Computed values

[evGW0 from r²SCAN] KLaSi(CN2)4 (space group P21212): minimum vertical QP gap in eigenvalue-only self-consistent GW with fixed W (evGW0) = 7.40 eV
[PBEsol] layered perovskite Sr2MoO4, (001) surface: WF = 1.57 eV
[r²SCAN+rVV10] Li2PtSb (space group F-43m), (331) surface: surface energy = 0.91 J m-2
[r²SCAN] Ga2V3O8 (space group Cmce), (011) surface: WF = 4.76 eV
[HSE06 with spin-orbit coupling where it matters, at 300 K] YInN2 (space group Pna21): electron density-of-states effective mass (HSE06) = 0.37 m_e
[r²SCAN] Pd13Zn3 (space group I4/mmm), (102) surface (remark: on (102), next to Pd): r2SCAN activation energy for dissociation of adsorbed H2S = 0.10 eV, transition-state (TS) energy for H2S splitting at the r2SCAN level = -0.757 eV, energy of dissociatively adsorbed H2S with adjacent fragments, using the r²SCAN functional = -1.70 eV
[r²SCAN+rVV10] MgNbBr6 (space group P-31c), (0001) surface: ionisation energy = 5.79 eV
[RPBE] NiCd2In (space group P63/mmc), face: (1 0 2) (remark: on (10−12)): zero-charge potential calculated with the RPBE functional = -0.89 V, electrochemical double layer capacitance per unit area at the RPBE level = 17.8 μF/cm²